First-principles data

At the r2SCAN meta-GGA level, La2InO2 in I4/mmm, No. 139 shows a vibrational free energy (50 K) of 37 meV/atom, a vibrational free energy (100 K) of 32 meV/atom, a vibrational free energy (200 K) of 12 meV/atom, a vibrational free energy (298 K) of -19 meV/atom, a vibrational free energy (600 K) of -153 meV/atom and a vibrational free energy (1000 K) of -390 meV/atom.
According to r2SCAN+rVV10, GeSeS in P21/c has a vibrational free energy (50 K) of 36 meV/atom, a vibrational free energy (100 K) of 31 meV/atom, a vibrational free energy (200 K) of 12 meV/atom, a vibrational free energy (298 K) of -18 meV/atom, a vibrational free energy (600 K) of -150 meV/atom and a vibrational free energy (1000 K) of -385 meV/atom.
According to r2SCAN+U, Sr2MnMoO6 in I4/m, No. 87 has a vibrational free energy (50 K) of 57 meV/atom, a vibrational free energy (100 K) of 56 meV/atom, a vibrational free energy (200 K) of 45 meV/atom, a vibrational free energy (298 K) of 25 meV/atom, a vibrational free energy (600 K) of -71 meV/atom and a vibrational free energy (1000 K) of -256 meV/atom.
According to r2SCAN+rVV10, Cd2ZrF8·6H2O in C2/c, No. 15 has a vibrational free energy (50 K) of 164 meV/atom, a vibrational free energy (100 K) of 163 meV/atom, a vibrational free energy (200 K) of 155 meV/atom, a vibrational free energy (298 K) of 141 meV/atom, a vibrational free energy (600 K) of 71 meV/atom and a vibrational free energy (1000 K) of -67 meV/atom.
At the r2SCAN meta-GGA level, SmSnF7 in P21/c, No. 14 shows a vibrational free energy (50 K) of 50 meV/atom, a vibrational free energy (100 K) of 47 meV/atom, a vibrational free energy (200 K) of 34 meV/atom, a vibrational free energy (298 K) of 12 meV/atom, a vibrational free energy (600 K) of -96 meV/atom and a vibrational free energy (1000 K) of -297 meV/atom.
According to r2SCAN meta-GGA, Ba3GaO4F in I4/mcm, No. 140 has a vibrational free energy (50 K) of 43 meV/atom, a vibrational free energy (100 K) of 39 meV/atom, a vibrational free energy (200 K) of 22 meV/atom, a vibrational free energy (298 K) of -4 meV/atom, a vibrational free energy (600 K) of -127 meV/atom and a vibrational free energy (1000 K) of -346 meV/atom.
At the r2SCAN+U level, MnAlO(PO4) in P21/c, No. 14 shows a vibrational free energy (50 K) of 91 meV/atom, a vibrational free energy (100 K) of 89 meV/atom, a vibrational free energy (200 K) of 82 meV/atom, a vibrational free energy (298 K) of 68 meV/atom, a vibrational free energy (600 K) of -5 meV/atom and a vibrational free energy (1000 K) of -153 meV/atom.
According to r2SCAN meta-GGA, Tb2FeC4 in Ibam, No. 72 has a vibrational free energy (50 K) of 78 meV/atom, a vibrational free energy (100 K) of 76 meV/atom, a vibrational free energy (200 K) of 67 meV/atom, a vibrational free energy (298 K) of 50 meV/atom, a vibrational free energy (600 K) of -35 meV/atom and a vibrational free energy (1000 K) of -202 meV/atom.
According to r2SCAN meta-GGA, CaFe2O4-type SrY2O4 has a vibrational free energy (50 K) of 53 meV/atom, a vibrational free energy (100 K) of 52 meV/atom, a vibrational free energy (200 K) of 41 meV/atom, a vibrational free energy (298 K) of 22 meV/atom, a vibrational free energy (600 K) of -76 meV/atom and a vibrational free energy (1000 K) of -263 meV/atom.
According to r2SCAN meta-GGA, V7S8 in P-1, No. 2 has a vibrational free energy (50 K) of 45 meV/atom, a vibrational free energy (100 K) of 44 meV/atom, a vibrational free energy (200 K) of 33 meV/atom, a vibrational free energy (298 K) of 12 meV/atom, a vibrational free energy (600 K) of -91 meV/atom and a vibrational free energy (1000 K) of -287 meV/atom.
According to r2SCAN+U, spinel MnFe2O4 in Fd-3m, No. 227 has a vibrational free energy (50 K) of 64 meV/atom, a vibrational free energy (100 K) of 63 meV/atom, a vibrational free energy (200 K) of 55 meV/atom, a vibrational free energy (298 K) of 40 meV/atom, a vibrational free energy (600 K) of -43 meV/atom and a vibrational free energy (1000 K) of -210 meV/atom.
At the r2SCAN+rVV10 level, wurtzite-stannite Ag2HgSnSe4 shows a vibrational free energy (50 K) of 18 meV/atom, a vibrational free energy (100 K) of 9 meV/atom, a vibrational free energy (200 K) of -23 meV/atom, a vibrational free energy (298 K) of -67 meV/atom, a vibrational free energy (600 K) of -244 meV/atom and a vibrational free energy (1000 K) of -540 meV/atom.
According to r2SCAN+rVV10, SnClF in Pnma, No. 62 has a vibrational free energy (50 K) of 28 meV/atom, a vibrational free energy (100 K) of 23 meV/atom, a vibrational free energy (200 K) of -1 meV/atom, a vibrational free energy (298 K) of -35 meV/atom, a vibrational free energy (600 K) of -183 meV/atom and a vibrational free energy (1000 K) of -438 meV/atom.
At the r2SCAN+rVV10 level, Sn4As3 in R-3m, No. 166 shows a vibrational free energy (50 K) of 19 meV/atom, a vibrational free energy (100 K) of 12 meV/atom, a vibrational free energy (200 K) of -15 meV/atom, a vibrational free energy (298 K) of -55 meV/atom, a vibrational free energy (600 K) of -221 meV/atom and a vibrational free energy (1000 K) of -500 meV/atom.
At the r2SCAN meta-GGA level, K2PtC2 in P-3m1 shows a vibrational free energy (50 K) of 59 meV/atom, a vibrational free energy (100 K) of 54 meV/atom, a vibrational free energy (200 K) of 34 meV/atom, a vibrational free energy (298 K) of 4 meV/atom, a vibrational free energy (600 K) of -124 meV/atom and a vibrational free energy (1000 K) of -349 meV/atom.
At the r2SCAN meta-GGA level, CuRhSnSe4 in Imma shows a vibrational free energy (50 K) of 29 meV/atom, a vibrational free energy (100 K) of 25 meV/atom, a vibrational free energy (200 K) of 5 meV/atom, a vibrational free energy (298 K) of -26 meV/atom, a vibrational free energy (600 K) of -163 meV/atom and a vibrational free energy (1000 K) of -405 meV/atom.
According to r2SCAN meta-GGA, Cr2S3 in P21/m has a vibrational free energy (50 K) of 47 meV/atom, a vibrational free energy (100 K) of 45 meV/atom, a vibrational free energy (200 K) of 35 meV/atom, a vibrational free energy (298 K) of 15 meV/atom, a vibrational free energy (600 K) of -86 meV/atom and a vibrational free energy (1000 K) of -279 meV/atom.
At the r2SCAN meta-GGA level, ZrGeO4 in I41/amd shows a vibrational free energy (50 K) of 75 meV/atom, a vibrational free energy (100 K) of 74 meV/atom, a vibrational free energy (200 K) of 66 meV/atom, a vibrational free energy (298 K) of 52 meV/atom, a vibrational free energy (600 K) of -27 meV/atom and a vibrational free energy (1000 K) of -185 meV/atom.
At the r2SCAN+rVV10 level, AgGa2AsSe2 in I-4m2, No. 119 shows a vibrational free energy (50 K) of 27 meV/atom, a vibrational free energy (100 K) of 21 meV/atom, a vibrational free energy (200 K) of -2 meV/atom, a vibrational free energy (298 K) of -36 meV/atom, a vibrational free energy (600 K) of -185 meV/atom and a vibrational free energy (1000 K) of -442 meV/atom.
According to r2SCAN+rVV10, anti-Ruddlesden-Popper Ca4Sb2O in I4/mmm has a vibrational free energy (50 K) of 32 meV/atom, a vibrational free energy (100 K) of 28 meV/atom, a vibrational free energy (200 K) of 9 meV/atom, a vibrational free energy (298 K) of -21 meV/atom, a vibrational free energy (600 K) of -155 meV/atom and a vibrational free energy (1000 K) of -392 meV/atom.
According to r2SCAN+rVV10, BiI3 in P-31m, No. 162 has a vibrational free energy (50 K) of 10 meV/atom, a vibrational free energy (100 K) of -1 meV/atom, a vibrational free energy (200 K) of -41 meV/atom, a vibrational free energy (298 K) of -92 meV/atom, a vibrational free energy (600 K) of -295 meV/atom and a vibrational free energy (1000 K) of -624 meV/atom.
According to r2SCAN meta-GGA, NaTmS2 in R-3m, No. 166 has a vibrational free energy (50 K) of 33 meV/atom, a vibrational free energy (100 K) of 30 meV/atom, a vibrational free energy (200 K) of 13 meV/atom, a vibrational free energy (298 K) of -15 meV/atom, a vibrational free energy (600 K) of -142 meV/atom and a vibrational free energy (1000 K) of -371 meV/atom.
At the r2SCAN+U level, K2CoF4 in C2/m, No. 12 shows a vibrational free energy (50 K) of 38 meV/atom, a vibrational free energy (100 K) of 35 meV/atom, a vibrational free energy (200 K) of 19 meV/atom, a vibrational free energy (298 K) of -7 meV/atom, a vibrational free energy (600 K) of -130 meV/atom and a vibrational free energy (1000 K) of -350 meV/atom.
According to r2SCAN meta-GGA, RbSm(CO3)2 in C2/c, No. 15 has a vibrational free energy (50 K) of 96 meV/atom, a vibrational free energy (100 K) of 93 meV/atom, a vibrational free energy (200 K) of 81 meV/atom, a vibrational free energy (298 K) of 62 meV/atom, a vibrational free energy (600 K) of -28 meV/atom and a vibrational free energy (1000 K) of -197 meV/atom.